Simulation summary

At the WC level, palladium nickel silicide (PdNiSi2) [P4/mmm, #123] shows a density of states within about 0.2 eV of the Fermi level of 0.382 states/eV per atom and a mean Fermi velocity of 6.313 10⁵ m/s.

According to PBEsol+D3(BJ), gallium aluminum nitride (GaAl5N6) [P3m1, #156] (-3% uniaxial strain parallel to [0001]) has a calculated band gap of 2.87 eV.

At the PBEsol level, Na2TiTeO6 [R3, #146] shows an energy of formation of -2.00 eV/atom.

According to vdW-DF3-opt2, Bi4S3SeTe2 [R3m, #160] (remark: doubtful: it includes the strain energy of another functional's geometry) has an energy of formation of -0.35 eV/atom.